First-principles data

Crystal; Case; Theory; Remark; Result
amorphous-phase Ga2O3; "O atom (bonded to 3 Ga; 2.70 Å from the defect) at interstitial H (charge -1; as H on metal; nearest metals Ga at 1.5 Å, Ga at 2.7 Å, Ga at 2.9 Å, Ga at 3.1 Å and Ga at 3.4 Å)"; HSE06 on r2SCAN geometries; "such values missed their lab check; a learned potential made the glass; usually not the lowest form at this charge"; nuclear quadrupole coupling constant C_Q of ¹⁷O 4.15 MHz
amorphous In-Ga-Zn-O (In:Ga:Zn = 1:1:2); "O atom (bonded to 2 Ga and 1 Zn; 3.45 Å from the defect) at interstitial H (charge -1; as H on metal; nearest metals Ga at 1.6 Å, Ga at 2.4 Å, In at 2.4 Å, Zn at 2.5 Å and Zn at 3.2 Å)"; r2SCAN; "such values missed their lab check; a learned potential made the glass; usually not the lowest form at this charge"; "nuclear quadrupole coupling constant C_Q of ¹⁷O 5.81 MHz; quadrupolar asymmetry parameter ηQ 0.40"
amorphous Ga-Zn oxide (Ga:Zn = 1:1); O atom (bonded to 1 Ga and 2 Zn at 1.80 to 1.93 Å) (the higher in coupling of 2 such), defect-free, quenched sample 1; r2SCAN; "such values missed their lab check; a learned potential made the glass"; "nuclear quadrupole coupling constant C_Q of ¹⁷O 5.72 MHz; quadrupolar asymmetry parameter ηQ 0.19"
amorphous-phase In2O3; "O atom (bonded to 3 In; 1.68 Å from the defect) at interstitial H (charge -1; as a hydroxyl; nearest metals In at 2.6 Å, In at 2.6 Å, In at 2.8 Å, In at 2.9 Å and In at 3.0 Å)"; HSE06 on r2SCAN geometries; "such values missed their lab check; a learned potential made the glass; it may ionize in a larger cell; metals trap two of the electrons, and in HSE06 such forms are almost never as stable as charge +1; includes a lasting rearrangement of the glass"; nuclear quadrupole coupling constant C_Q of ¹⁷O 5.19 MHz
amorphous-phase InGaZnO4; "O atom (bonded to 3 In and 1 Zn; 2.52 Å from the defect) at an O vacancy holding one H (charge -1; as H on metal; the missing O was bonded to 2 In, 1 Ga and 1 Zn; nearest metals In at 2.1 Å, Ga at 2.1 Å, Zn at 2.2 Å, In at 2.3 Å and Zn at 3.3 Å)"; LAK on r2SCAN geometries; "such values missed their lab check; a learned potential made the glass; it may ionize in a larger cell; metals trap two of the electrons, and in HSE06 such forms are almost never as stable as charge +1; the sign means little, as η is near 1"; nuclear quadrupole coupling constant C_Q of ¹⁷O 1.02 MHz
amorphous In-Ga-Zn-O (In:Ga:Zn = 4:2:3); O atom (bonded to 3 In and 1 Zn at 2.03 to 2.31 Å), pristine, quenched model 1; LAK on r2SCAN geometries; "such values missed their lab check; a learned potential made the glass"; nuclear quadrupole coupling constant C_Q of ¹⁷O 2.48 MHz
a-InZnO (In:Zn = 1:3); "O atom (bonded to 1 In and 3 Zn; 3.06 Å from the defect) at an O vacancy holding one H (charge -1; as H on metal; the missing O was bonded to 1 In and 3 Zn; nearest metals In at 1.4 Å, Zn at 1.8 Å, Zn at 2.1 Å, Zn at 2.7 Å and Zn at 3.3 Å)"; HSE06 on r2SCAN geometries; "such values missed their lab check; a learned potential made the glass; it may ionize in a larger cell; metals trap two of the electrons, and in HSE06 such forms are almost never as stable as charge +1"; nuclear quadrupole coupling constant C_Q of ¹⁷O -1.37 MHz
amorphous In-Ga-Zn-O (In:Ga:Zn = 10:1:1); "O atom (bonded to 3 In; to 4 In without the defect; 3.26 Å from the defect) at interstitial H (charge -1; as a hydroxyl; nearest metals In at 2.5 Å, In at 2.8 Å, In at 2.8 Å, Ga at 2.8 Å and Zn at 2.9 Å)"; LAK on r2SCAN geometries; "such values missed their lab check; a learned potential made the glass; it may ionize in a larger cell; metals trap two of the electrons, and in HSE06 such forms are almost never as stable as charge +1; includes a lasting rearrangement of the glass"; nuclear quadrupole coupling constant C_Q of ¹⁷O 2.08 MHz
amorphous In-Ga-Zn-O (In:Ga:Zn = 2:2:1); "O atom (bonded to 3 In and 1 Zn; 3.79 Å from the defect) at interstitial H (charge -1; as a hydroxyl; nearest metals In at 2.6 Å, Ga at 2.7 Å, In at 2.8 Å, In at 2.9 Å and In at 2.9 Å)"; r2SCAN; "such values missed their lab check; a learned potential made the glass; the structure isn't a minimum in HSE06; metals trap two of the electrons, and in HSE06 such forms are almost never as stable as charge +1; includes a lasting rearrangement of the glass"; "nuclear quadrupole coupling constant C_Q of ¹⁷O 2.22 MHz; quadrupolar asymmetry parameter ηQ 0.33"
amorphous In-Ga-Zn-O (In:Ga:Zn = 1:2:1); "O atom (bonded to 1 In and 2 Ga; 3.79 Å from the defect) at an O vacancy (charge 0; the missing O was bonded to 2 Ga and 1 Zn; nearest metals Zn at 1.6 Å, Ga at 1.6 Å, Ga at 1.6 Å, Ga at 3.1 Å and Ga at 3.3 Å)"; r2SCAN; "such values missed their lab check; a learned potential made the glass"; "nuclear quadrupole coupling constant C_Q of ¹⁷O 6.45 MHz; quadrupolar asymmetry parameter ηQ 0.18"
amorphous In-Zn oxide (In:Zn = 2:1); "O atom (bonded to 4 In; 3.16 Å from the defect) at an O vacancy holding one H (charge +1; as H on metal; the missing O was bonded to 3 In; nearest metals In at 2.0 Å, In at 2.1 Å, In at 2.8 Å, In at 3.3 Å and In at 3.7 Å)"; r2SCAN; "such values missed their lab check; a learned potential made the glass"; "nuclear quadrupole coupling constant C_Q of ¹⁷O -2.15 MHz; quadrupolar asymmetry parameter ηQ 0.74"
amorphous In-Ga-Zn oxide (In:Ga:Zn = 5:1:6); "O atom (bonded to 2 In and 2 Zn; 3.76 Å from the defect) at an O vacancy holding one H (charge +1; as H on metal; the missing O was bonded to 2 In and 2 Zn; nearest metals Zn at 1.9 Å, In at 2.0 Å, In at 2.2 Å, Zn at 2.4 Å and Zn at 3.0 Å)"; r2SCAN; "such values missed their lab check; a learned potential made the glass; the sign means little, as η is near 1"; "nuclear quadrupole coupling constant C_Q of ¹⁷O 2.65 MHz; quadrupolar asymmetry parameter ηQ 0.96"